Computed values

We ran ωB97X-D3(BJ) on the pre-reactive complex for gas-phase ligand exchange between TaH2Cl3 and BH3 to form TaH3Cl2 and BH2Cl (singlet state) and found that its Ta–Cl distance (bond broken in the reaction) is 2.29 Å, its Mayer bond order of the Ta–Cl bond broken in the reaction is 1.18, its B–H distance (bond broken in the reaction) is 1.27 Å, its Mayer bond order of the B–H bond broken in the reaction is 0.60, its distance between the Ta and H atoms that become bonded in the reaction is 1.99 Å and its Mayer bond order of the new Ta–H bond made by the reaction is 0.34.